DFT results

| crystal | case | theory | remark | quadrupole coupling eQVzz/h of ⁹³Nb [MHz] |
|---|---|---|---|---|
| monoclinic HfO2 | V_O–Nb_Hf center, charge -2, spin 1/2, on the O site with 4 Hf at a mean 2.20 Å, about C1 symmetry, nucleus: Nb with 6 O at 2.08 to 2.36 Å, part of the defect and with the most spin | PBEsol on HSE06 geometries | not checked against measurements | -32.4 |